Sc single atom on defective free-standing 1H-MoSe₂ monolayer with a four-atom vacancy (1 Mo + 3 neighbouring Se) cut from the upper side (where it lands from above, in a periodic sheet of 77 atoms) was studied in HSE06+rVV10 on r2SCAN+rVV10 geometries, where its top filled electronic level, measured from the vacuum level on the side where the atom sits equals -5.60 eV and its E_LUMO − E_vac (atom side) equals -4.82 eV.
individual Y atom on a free-standing 1H-MoSe₂ monolayer in which O occupies one Se site of the upper Se plane (where it lands from above, in a periodic sheet of 81 atoms) was studied in r2SCAN+rVV10, where its top filled electronic level, measured from the vacuum level on the side where the atom sits equals -3.98 eV and its E_LUMO − E_vac (atom side) equals -3.63 eV.